* Ba3Sc2Cr2P2O5 (I4/mmm, no. 139): r²SCAN density 5.10 g/cm³, energy above competing phases -16 meV/atom, cohesive energy 5.54 eV/atom, states at Fermi level 0.21 per eV per atom
* Mg3Te2S (P42/mmc, no. 131): r2SCAN+rVV10 density 2.75 g/cm³, energy above competing phases 185 meV/atom, cohesive energy 3.31 eV/atom